{"formula": "cubic MgO (magnesia)", "sg": "#225", "case": "lithium–nitrogen complex (Li_Mg–N_O), charge-state-specific ground-state geometry", "xc": "HSE06 hybrid DFT", "remark": "the supercell may bias an open shell's anisotropy; not checked against measurements", "lowest eigenvalue of the elastic dipole tensor in charge state +3, with the Fermi level at the VBM (positive for lattice expansion) [eV]": 10.0, "intermediate principal double-force moment of the defect (elastic dipole, positive = expansive), charge +3, Fermi level at the top of the valence band [eV]": 13.2, "largest principal value of the elastic dipole tensor in charge state +3 with the Fermi level at the VBM (positive for lattice expansion) [eV]": 25.1}
{"formula": "clean (10-10) surface of β-Si3N4", "case": "surface N atom (bonded to 3 Si; 2.0 Å below the adsorbate-free surface's top heavy atom; one of 3 alike) beside intact adsorbed EtOH, surface concentration Γ = 0.76 nm⁻²", "xc": "r2SCAN+rVV10", "remark": "a bond of the surface opens", "shortest N-Si bond distance [Å]": 1.75, "max. N-Si bond distance [Å]": 1.77}
{"formula": "h-boron nitride", "sg": "#194", "case": "nitrogen–oxygen complex (N_B–O_N), at the measured lattice, charge -1, Cs symmetry, atom: the defect's N, with 2 N as neighbours", "xc": "r2SCAN meta-GGA", "maximum eigenvalue of the atom's 3×3 on-site Hessian block (all other atoms frozen) [eV/Å²]": 27.1, "second-largest eigenvalue of the single-atom Hessian (all other atoms frozen) [eV/Å²]": 21.6, "minimum principal value of the onsite force-constant tensor Φ_ii (all other atoms clamped) [eV/Å²]": 8.88}
{"formula": "alpha-aluminium oxide", "case": "carbon–yttrium complex (C_O–Y_Al), charge +1, spin 1/2, about C1 symmetry, nucleus: O with 3 Al at 1.83 to 2.12 Å and 1 Y at 2.22 Å, 2.57 Å from the atom with the most spin", "xc": "r2SCAN on HSE06 geometries", "remark": "a lower, rearranged state exists; in a test radical the isotropic part was over 25% off the all-electron value", "a_iso(¹⁷O) [MHz]": -19.1, "A_dip(¹⁷O) (A∥ = A_iso + 2A_dip) [MHz]": -7.49}
{"formula": "amorphous In-Zn oxide (In:Zn = 1:5)", "case": "O atom (bonded to 4 Zn; 1.57 Å from the defect) at interstitial H (charge +1; as a hydroxyl; nearest metals Zn at 2.2 Å, Zn at 2.3 Å, Zn at 2.4 Å, Zn at 2.5 Å and Zn at 2.6 Å)", "xc": "LAK on r2SCAN geometries", "remark": "such values missed their lab check; a learned potential made the glass", "¹⁷O quadrupole coupling C_Q (eQV_zz/h) [MHz]": 1.45}
{"formula": "a-InGaZnO4 containing one V_O (cooling rate = 270 K/ps)", "xc": "HISS", "remark": "a learned potential made the glass; not checked against measurements", "sample-to-sample standard deviation of the ε(+2/0) charge transition level, each charge state at its most stable site [eV]": 0.22}
{"formula": "diffusion of the pair of substitutional Cu and a vacancy on Si sites along the (110) twin boundary in MnP-type NiSi", "xc": "DFT (PBEsol)", "remark": "not checked against measurements", "E_seg relative to the same defect in bulk NiSi (negative = bound) [eV]": -1.41}
{"formula": "amorphous HfO2 with 6.7 OH per nm²", "case": "band of the bend of OH bonded to two Hf (the 2nd highest in wavenumber of 3 such; one mode per cell) at the reacting site before the step O-H* + SiMe3(NMe2) → O-SiMe3* + HNMe2, 1.2 nm² cell", "xc": "r2SCAN+rVV10", "remark": "not checked against measurements; one small patch, and a learned potential made the glass", "infrared intensity I_⊥ (per cell, field perpendicular to the surface plane) [km/mol]": 0.9}
{"formula": "Nb in place of one Si atom 0.4 Å below the Si-terminated NbSi2(10-12) surface", "xc": "rev-vdW-DF2", "h_Nb above the clean-surface top atomic plane [Å]": -0.05, "off-center displacement of Nb [Å]": 0.52, "distance between Nb and the closest Si atom [Å]": 2.58, "distance from the Nb atom to its nearest Nb neighbor [Å]": 2.68, "net charge on niobium (Bader partitioning) [e]": 0.44, "maximum host-atom displacement Δr_max [Å]": 0.89}
{"formula": "diffusion of the pair of substitutional Sb and a vacancy on Si sites along the Σ5 (310)[001] symmetric tilt grain boundary in fluorite CoSi2", "xc": "DFT (PBEsol)", "remark": "not checked against measurements; a lower path may exist", "migration energy barrier in the [001] direction [eV]": 2.33, "migration energy barrier in the [1-30] direction [eV]": 2.41, "migration barrier along the easiest direction, referenced to bulk [eV]": 0.70, "migration barrier in the easiest direction minus the bulk's, plus the segregation energy [eV]": -1.56}
{"formula": "Ga-vacancy defect near the interface of a pseudomorphically strained Al0.5Ga0.5N epilayer on GaN(0001)", "case": "1.6 Å into the GaN from interface 2 (N-face (000-1) GaN against Al0.5Ga0.5N), site bonded to 4 N", "xc": "HSE06 hybrid DFT", "remark": "one site in one model", "total spin magnetization in charge state -1 [Bohr magnetons]": 2, "minimum N–N distance across the vacancy (q = -1) [Å]": 3.46, "largest Hirshfeld atomic magnetic moment, on N, in charge state -1 [Bohr magnetons]": 0.74}
{"formula": "pristine tantalum (110) substrate", "case": "Al atom (in C5H12AlO; bonded to O and 2 C, and to 2 Ta of the surface) of reacted AlMe2(OiPr) (split into C5H12AlO (on Ta) and H (on Ta)), surface concentration Γ = 0.81 nm⁻²", "xc": "RPBE ΔSCF on r2SCAN+rVV10 geometries", "remark": "not checked against measurements; other products may be lower", "core-level Al 2p3/2 binding-energy shift (relative to Al bonded to O and 2 C in gaseous AlMe2(OiPr), after adding the adsorbate-free surface's work function) [eV]": -1.78}
{"formula": "bare diamond(100), with symmetric dimers (2×1)", "case": "Cl atom (bonded to Mo) of intact adsorbed MoO2Cl2, coverage 0.99 per nm²", "xc": "HSE06 ΔSCF on r2SCAN+rVV10 geometries", "remark": "its lab check passed, but had no case like this; partly dissociated, with a bond stretched by over 18%", "Cl 2p3/2 BE (vs. E_vac of the adsorbate-free surface, one-point calibration to experiment) [eV]": 203.53}
{"formula": "(CH3)2NNH2* → N(CH3)2* + NH2* on CH2CHCHCH2/Mo(110) (CH2CHCHCH2 precoverage = 1.8 nm⁻²)", "case": "slab cell with a surface area of 1.12 nm²", "xc": "RPBE//rev-vdW-DF2", "remark": "the layer has a lower arrangement that the search missed", "activation barrier relative to the adsorbed reactant [eV]": 0.15, "transition-state energy relative to that on the clean surface, both referenced to the gas phase [eV]": 0.34}
{"formula": "adsorbed Al(Me-amd)(C2H5)2 on RhAl(110) with Al/Rh termination", "case": "Me-amd: N,N'-dimethylacetamidinate", "xc": "r2SCAN+rVV10//rev-vdW-DF2", "remark": "the same calculation in rev-vdW-DF2 missed its lab check on binding energies", "ΔG_ads (harmonic approximation, 300 °C, 10 Pa) [eV]": -0.05, "ΔG_ads (harmonic approximation, 400 °C, 10 Pa) [eV]": 0.29}
{"formula": "second transition state in the aqueous cleavage of the Si-O bond of Si(OH)3-OH by HF with H3PO4", "case": "3 further explicit waters, etchant at 1 mol/L, its parts already together, associative path; at this point: H transfer", "xc": "B3LYP-D4/C-PCM", "imaginary frequency (absolute value) [cm^-1]": 514}
{"formula": "gas-phase abstraction Ir(Me-amd)(CO)2 + OH → Ir(CH3NC(CH3)NCH2)(CO)2 + H2O", "case": "Me-amd: N,N'-dimethylacetamidinate", "xc": "ωB97X-D3(BJ)", "Δ_rS(298 K, 1 bar) [J/(mol K)]": -9.1, "ZPE contribution to the enthalpy of reaction [kJ mol⁻¹]": 1.6}
{"formula": "β-ZrF4(100) with one added ZrF4 unit", "case": "reaction ZrBr3* + F* → ZrFBr3(g) at the added Zr atom (originally bonded to 6 F), 1.54 nm² cell", "xc": "HSE06-D3(BJ)//r2SCAN+rVV10", "remark": "not checked against measurements; a state may be metastable", "energy change on desorption of the etch product [eV]": 1.59}
{"formula": "anatase titania", "sg": "#141", "case": "nickel substitutional on titanium (Ni_Ti), spin state with total moment 1 μB for defect charge +1 and 0 μB for defect charge 0", "xc": "DD-r2SCAN", "remark": "the same atoms are lower as another defect; a lower electronic state was found; from an extrapolated curve; such values missed their lab check", "structural relaxation energy of the q = +1 state from the atomic positions of the q = 0 state [eV]": 1.24, "Huang–Rhys factor S for relaxation in charge state +1 from the geometry of charge state 0": 32}
{"formula": "2H-MoTe2 (P63/mmc) with As on 1.56% of the Te sites (4.1×10²⁰ cm⁻³)", "case": "bulk layered crystal, periodic array of neutral dopants, at the undoped r2SCAN+rVV10 lattice, no spin-orbit coupling", "xc": "LAK on r2SCAN+rVV10 geometries", "remark": "the same calculation in HSE06 missed its lab check", "c-axis optical effective mass of the pure host with the Fermi level rigidly shifted to give the same hole density [m_e]": 1.81, "rigid-band basal-plane (⊥ c) hole optical mass of the dopant-free host at the same carrier concentration [m_e]": 0.965}
{"formula": "pristine (111) facet of Au", "case": "ordered monolayer of the sulfonic acid C8H18O3S (R-SO3H → RSO3* + ½ H2, R = octyl), grafting density 3.92 molecules/nm², 2 per simulation cell", "xc": "rev-vdW-DF2", "remark": "not checked against measurements; without the herringbone reconstruction", "monolayer formation energy per molecule from the uncoated substrate and the vapor (negative values favorable) [eV]": -0.68, "area-normalised energy of reaction between the uncoated substrate and the vapour (negative when exothermic) [eV/nm²]": -2.7, "surface work function prior to functionalisation [eV]": 5.49}
{"formula": "CH2CHCH2 adsorbed on Si-terminated MnP-type RhSi(011) (axes b < a < c) precovered with 6.3 Cl per nm²", "case": "1.58 nm² cell", "xc": "rev-vdW-DF2", "remark": "this method missed its lab check on clean surfaces", "E_f (vs. CH4(g), H2(g)) [eV]": 2.80, "adsorption energy difference from the bare surface (positive if weaker) [eV]": 0.64}
{"formula": "missing oxygen atom in the amorphous In2O3 network", "case": "simulation cell of 180 atoms, sample ID 6", "xc": "HSE06 (relaxed in HSE06) + transition-state theory with r2SCAN prefactors", "remark": "a learned potential made the glass; not checked against measurements; corrected for the glass's own relaxation", "E_a of defect diffusion in charge state +2, 100–400 °C [eV]": 1.28, "common logarithm of the pre-exponential diffusion constant D₀ in cm² s⁻¹, charge state +2, 100 to 400 °C": 0.5}
{"formula": "amorphous In-Ga-Zn oxide (In:Ga:Zn = 1:2:1)", "case": "O atom (neighbours Ga at 1.85 Å (which has 4 O), Ga at 1.86 Å (5 O), Zn at 2.08 Å (4 O); 3.37 Å from the defect) at an O vacancy with one H 3.9 Å away (charge -1; as H on metal; the missing O was bonded to 1 In and 2 Ga; the metals nearest to the vacant site are In at 1.4 Å, Ga at 1.7 Å, Zn at 2.2 Å, Ga at 2.8 Å and Zn at 3.6 Å)", "xc": "LAK on r2SCAN geometries", "remark": "such values missed their lab check; a learned potential made the glass; metals trap two of the electrons, and in HSE06 such forms are almost never as stable as charge +1", "¹⁷O quadrupole coupling C_Q (eQV_zz/h) [MHz]": 4.16, "electric field gradient asymmetry parameter": 0.61}
{"formula": "clean Si0.5Ge0.5(001) with the 2×1 reconstruction", "case": "band of the Si-H stretch of SiH3 bonded to Si (the higher in wavenumber of 2 such; 2 modes per cell) at the reacting site after the step Si2H6(g) → Si2H5* + H* (at the two atoms of one dimer (bare Si and bare Si)), 2.5 nm² per periodic cell", "xc": "DFT (PBEsol)", "remark": "not checked against measurements; the product may have lower forms", "infrared intensity I_⊥ (per cell, field perpendicular to the surface plane) [km/mol]": 39}
{"formula": "low quartz (silicon dioxide)", "case": "sulfur–sulfur complex (S_O–S_O), charge-state-specific ground-state geometry", "xc": "HSE06 hybrid DFT", "remark": "not checked against measurements", "algebraically smallest eigenvalue of P_ij, the elastic dipole tensor, in the 0 charge state (positive if the crystal expands) [eV]": 4.2, "middle principal value of the elastic dipole tensor P_ij at q = 0 (positive = expands the crystal) [eV]": 6.7, "largest principal value of the elastic dipole tensor in charge state 0 (positive for lattice expansion) [eV]": 12.3}
{"formula": "wurtzite gallium(III) nitride", "case": "arsenic–iron complex (As_N–Fe_Ga), charge 0, spin 5/2, about C3v symmetry, nucleus: Ga with 4 N at 1.94 to 1.96 Å, 3.22 Å from the atom with the most spin, mean of 6 alike", "xc": "DD-PBE0 on HSE06 geometries", "nuclear quadrupole coupling constant (NQCC) of gallium-69 [MHz]": 5.40, "local spin population from Voronoi analysis [electrons]": 0.009}
{"formula": "vacancy-compensated Ca-doped HfO2 (monoclinic, P21/c) with 6.25% Ca on cation sites and 3.12% vacancies on O sites", "case": "in-plane cell vectors of the polar phase's (001) plane scaled by -2% biaxial strain, own orientation of lowest energy, one special quasi-random Hf30Ca2O62 cell", "xc": "r2SCAN meta-GGA", "remark": "not checked against measurements", "film energy relative to the polar orthorhombic phase (Pca2_1) film [meV per formula unit]": -25.6}
{"formula": "aqueous cleavage of the Si-O bond of Si(OSi(OH)3)2F-OSi(OH)3 (a cluster model of SiO2) by OH⁻", "case": "with 3 extra explicit water molecules and 1 M etchant, via an associative route", "xc": "ωB97M-V/C-PCM//B3LYP-D4", "remark": "this method missed its lab check; rough, as its top isn't a saddle", "log10 of the Eyring rate constant per bond (s⁻¹) at 25 °C and 1 M etchant": 2.8}
{"formula": "wurtzite Zn0.67Mg0.33O doped with Si (2.08% of cation sites), charge-compensated by cation vacancies (2.08% of cation sites)", "case": "σ = 0, single SQS configuration, Zn30Mg16SiO48", "xc": "DFT (PBEsol)", "remark": "not checked against measurements", "ε_11^S (static, ⊥ c)": 8.39, "static dielectric constant parallel to c at constant strain, ε_∥^S": 9.40}
{"formula": "NbAl3", "sg": "I4/mmm", "case": "Ta migration by the vacancy mechanism, on Al's site, paired with a vacancy of Al", "xc": "optB86b-vdW on r2SCAN geometries", "remark": "not checked against measurements; an upper bound; activation energies built on it missed their lab check", "in-plane migration barrier, (001) plane [eV]": 1.20, "E_m (3D), upper bound [eV]": 1.71, "highest saddle-point energy for solute jumps, relative to the most stable solute–vacancy pair [eV]": 1.04}
{"formula": "one Re atom on suspended single-layer 1T-PtS2 with a closest-spaced pair of V_S, one per face", "xc": "r2SCAN+rVV10", "remark": "this method missed its lab check; the empty opening is metastable; a lower state that displaces an atom of the sheet isn't counted", "E_b at the lowest-energy site, relative to the free atom (positive = bound) [eV]": 5.86, "energy change on moving one Re atom from the bulk to its most stable site [eV]": 2.10}